DFT results

Crystal; Functional; Remark; Standard deviation over sites beside voids of the energy as two hydroxyls less that as the whole molecule [eV]
one added water molecule (whole or as two hydroxyls) in amorphous In-Ga-Zn oxide (In:Ga:Zn = 1:1:4); r²SCAN; "a learned potential made the glass; not checked against measurements, and a related check on crystals missed"; 0.36